formula & system & theory & remark & binding energy of occupied level 1 counted down from the HOMO, degenerate levels counted once [eV] & binding energy of occupied level 2 counted down from the HOMO, degenerate levels counted once [eV] & binding energy of occupied level 3 counted down from the HOMO, degenerate levels counted once [eV] & binding energy of occupied level 4 counted down from the HOMO, degenerate levels counted once [eV] & binding energy of occupied level 5 counted down from the HOMO, degenerate levels counted once [eV] & binding energy of occupied level 6 counted down from the HOMO, degenerate levels counted once [eV] \\
\hline
gaseous TiCpBr3 & name: tribromo(cyclopentadienyl)titanium & G0W0@ωB97X-D3(BJ)//ωB97X-D3(BJ) & not checked against measurements & 9.4 & 9.8 & 10.9 & 11.2 & 11.5 & 11.8 \\
gaseous Si(OH)2(OEt) & name: ethoxodihydroxosilicon & G0W0@ωB97X-D3(BJ)//ωB97X-D3(BJ) & not checked against measurements & 8.2 & 11.1 & 11.3 & 11.8 & 12.6 & 12.8 \\